Computed values

Q: What does DFT-r2SCAN give for Hf3ZrNi2 (Cmcm, No. 63)?
A: The occupation n_5d per Hf atom is 3.1, the mean energy of the filled hafnium 5d states measured from the Fermi level is -1.76 eV, the occupation n_4d per Zr atom is 3.2, the mean energy of the filled zirconium 4d states measured from the Fermi level is -1.57 eV, the occupation n_3d per Ni atom is 8.8 and the mean energy of the filled nickel 3d states measured from the Fermi level is -2.42 eV.

Q: What does DFT-r2SCAN give for MgZr4InN2 (P-6m2, No. 187)?
A: The occupation n_4d per Zr atom is 2.8, the mean energy of the filled zirconium 4d states measured from the Fermi level is -2.49 eV, the occupation n_5s per In atom is 1.2, the mean energy of the filled indium 5s states measured from the Fermi level is -5.65 eV, the occupation n_5p per In atom is 2.2 and the mean energy of the filled indium 5p states measured from the Fermi level is -2.70 eV.

Q: What does r²SCAN+rVV10 give for Y8AuSb3Te4 (R-3m, No. 166)?
A: The occupation n_4d per Y atom is 2.1, the mean energy of the filled yttrium 4d states measured from the Fermi level is -2.86 eV, the occupation n_5d per Au atom is 9.5, the mean energy of the filled gold 5d states measured from the Fermi level is -5.07 eV, the occupation n_5s per Sb atom is 1.5 and the mean energy of the filled antimony 5s states measured from the Fermi level is -9.80 eV.

Q: What does r²SCAN+rVV10 give for C10H2Ag4O8 (P21/c)?
A: The occupation n_4d per Ag atom is 9.9, the occupied Ag 4d band centre relative to the VBM is -2.11 eV, the occupation n_1s per H atom is 0.7, the occupied H 1s band centre relative to the VBM is -6.39 eV, the occupation n_2p per C atom is 2.3 and the occupied C 2p band centre relative to the VBM is -5.68 eV.

Task: estimate the DFT-r2SCAN result for BaMgZnGa (R3m).
Answer: occupation n_5p per Ba atom 6.0, mean energy of the filled barium 5p states measured from the Fermi level -14.01 eV, occupation n_3d per Zn atom 10, mean energy of the filled zinc 3d states measured from the Fermi level -7.42 eV, occupation n_4s per Ga atom 1.7 and mean energy of the filled gallium 4s states measured from the Fermi level -6.04 eV

Q: What does DFT-r2SCAN give for BiSnTaO6 (P-31c)?
A: The occupation n_6s per Bi atom is 1.8, the occupied Bi 6s band centre relative to the VBM is -8.52 eV, the occupation n_6p per Bi atom is 1.2, the occupied Bi 6p band centre relative to the VBM is -4.32 eV, the occupation n_5s per Sn atom is 0.6 and the occupied Sn 5s band centre relative to the VBM is -6.99 eV.

Q: What does r²SCAN+rVV10 give for LaBi3Te6 (P2_1/m, No. 11)?
A: The occupation n_5s per Te atom is 1.8, the occupied Te 5s band centre relative to the VBM is -10.70 eV, the occupation n_5p per Te atom is 4.4 and the occupied Te 5p band centre relative to the VBM is -2.24 eV.

Task: estimate the DFT-r2SCAN result for CrAu6Zn2 (P-1, No. 2).
Answer: occupation n_3d per Cr atom 5.0, mean energy of the filled chromium 3d states measured from the Fermi level -1.63 eV, occupation n_5d per Au atom 9.8, mean energy of the filled gold 5d states measured from the Fermi level -4.76 eV, occupation n_3d per Zn atom 10 and mean energy of the filled zinc 3d states measured from the Fermi level -7.74 eV

Task: estimate the DFT-r2SCAN result for NASICON-type NZP.
Answer: occupation n_4d per Zr atom 1.7, occupied Zr 4d band centre relative to the VBM -3.98 eV, occupation n_3p per P atom 1.0, occupied P 3p band centre relative to the VBM -5.09 eV, occupation n_2p per O atom 5.0 and occupied O 2p band centre relative to the VBM -2.75 eV

Task: estimate the DFT-r2SCAN result for YbIrGe3 (I4mm, No. 107).
Answer: occupation n_5d per Yb atom 1.9, mean energy of the filled ytterbium 5d states measured from the Fermi level -4.37 eV, occupation n_4f per Yb atom 13.7, mean energy of the filled ytterbium 4f states measured from the Fermi level -0.37 eV, occupation n_5d per Ir atom 8.1 and mean energy of the filled iridium 5d states measured from the Fermi level -3.40 eV

Task: estimate the DFT-r2SCAN result for Rh4Ge3P (Pm).
Answer: occupation n_4d per Rh atom 8.3, mean energy of the filled rhodium 4d states measured from the Fermi level -2.92 eV, occupation n_4s per Ge atom 1.4, mean energy of the filled germanium 4s states measured from the Fermi level -9.08 eV, occupation n_4p per Ge atom 2.6 and mean energy of the filled germanium 4p states measured from the Fermi level -3.83 eV

Q: What does DFT-r2SCAN give for KTaV2O8 (Pnma)?
A: The occupation n_3p per K atom is 6.0, the occupied K 3p band centre relative to the VBM is -10.97 eV, the occupation n_5d per Ta atom is 2.3, the occupied Ta 5d band centre relative to the VBM is -3.64 eV, the occupation n_3d per V atom is 2.9 and the occupied V 3d band centre relative to the VBM is -2.87 eV.

Q: What does DFT-r2SCAN give for KNd(SO4)2·H2O (P2_1/c, No. 14)?
A: The occupation n_3p per K atom is 6.0, the occupied K 3p band centre relative to the VBM is -10.69 eV, the occupation n_5d per Nd atom is 1.1, the occupied Nd 5d band centre relative to the VBM is -3.71 eV, the occupation n_1s per H atom is 0.4 and the occupied H 1s band centre relative to the VBM is -6.77 eV.

Q: What does r²SCAN+rVV10 give for NaSnN (P6_3mc, No. 186)?
A: The occupation n_5s per Sn atom is 1.4, the occupied Sn 5s band centre relative to the VBM is -5.68 eV, the occupation n_5p per Sn atom is 1.8, the occupied Sn 5p band centre relative to the VBM is -2.34 eV, the occupation n_2p per N atom is 4.3 and the occupied N 2p band centre relative to the VBM is -2.53 eV.

Task: estimate the DFT-r2SCAN result for In2O3 (Pbca).
Answer: occupation n_5s per In atom 0.5, occupied In 5s band centre relative to the VBM -4.36 eV, occupation n_5p per In atom 0.7, occupied In 5p band centre relative to the VBM -2.66 eV, occupation n_2p per O atom 4.9 and occupied O 2p band centre relative to the VBM -1.74 eV

Task: estimate the DFT-r2SCAN result for Mg2Cu3Ga4 (Fmmm, No. 69).
Answer: occupation n_3d per Cu atom 9.7, mean energy of the filled copper 3d states measured from the Fermi level -3.81 eV, occupation n_4s per Ga atom 1.3, mean energy of the filled gallium 4s states measured from the Fermi level -6.70 eV, occupation n_4p per Ga atom 2.6 and mean energy of the filled gallium 4p states measured from the Fermi level -3.96 eV

Task: estimate the DFT-r2SCAN result for Ta2GaC MAX phase (P6_3/mmc, No. 194).
Answer: occupation n_2p per C atom 3.2 and mean energy of the filled carbon 2p states measured from the Fermi level -5.42 eV

Task: estimate the DFT-r2SCAN result for ScMgNi10 (Pmmm, No. 47).
Answer: occupation n_3d per Sc atom 1.8, mean energy of the filled scandium 3d states measured from the Fermi level -2.51 eV, occupation n_3d per Ni atom 8.9 and mean energy of the filled nickel 3d states measured from the Fermi level -2.04 eV

Task: estimate the DFT-r2SCAN result for Ti6Sn2Si (P-62m, No. 189).
Answer: occupation n_3p per Si atom 3.2 and mean energy of the filled silicon 3p states measured from the Fermi level -3.05 eV

Task: estimate the DFT-r2SCAN result for La2YSbO7 (Imma, No. 74).
Answer: occupation n_5d per La atom 1.1, occupied La 5d band centre relative to the VBM -2.27 eV, occupation n_4f per La atom 0.2, occupied La 4f band centre relative to the VBM -1.32 eV, occupation n_4d per Y atom 1.2 and occupied Y 4d band centre relative to the VBM -2.17 eV

Task: estimate the DFT-r2SCAN result for LaY2Ni2 (C2/c).
Answer: occupation n_5d per La atom 2.7, mean energy of the filled lanthanum 5d states measured from the Fermi level -1.74 eV, occupation n_4f per La atom 0.2, mean energy of the filled lanthanum 4f states measured from the Fermi level -1.37 eV, occupation n_4d per Y atom 2.0 and mean energy of the filled yttrium 4d states measured from the Fermi level -1.68 eV

Q: What does DFT-r2SCAN give for Sr2InRhO6 (P2_1/c, No. 14)?
A: The occupation n_2p per O atom is 5.0 and the occupied O 2p band centre relative to the VBM is -2.67 eV.

Task: estimate the r²SCAN+rVV10 result for MnSb2N4H8S4 (C2/c, No. 15).
Answer: occupation n_3d per Mn atom 5.2, occupied Mn 3d band centre relative to the VBM -2.28 eV, occupation n_5s per Sb atom 1.8, occupied Sb 5s band centre relative to the VBM -8.76 eV, occupation n_5p per Sb atom 2.1 and occupied Sb 5p band centre relative to the VBM -3.61 eV

Q: What does r²SCAN+U+rVV10 give for ZnCr2F12 (P-1, No. 2)?
A: The occupation n_3d per Zn atom is 9.9, the occupied Zn 3d band centre relative to the VBM is -3.23 eV, the occupation n_3d per Cr atom is 3.6, the occupied Cr 3d band centre relative to the VBM is -4.51 eV, the occupation n_2p per F atom is 5.4 and the occupied F 2p band centre relative to the VBM is -3.14 eV.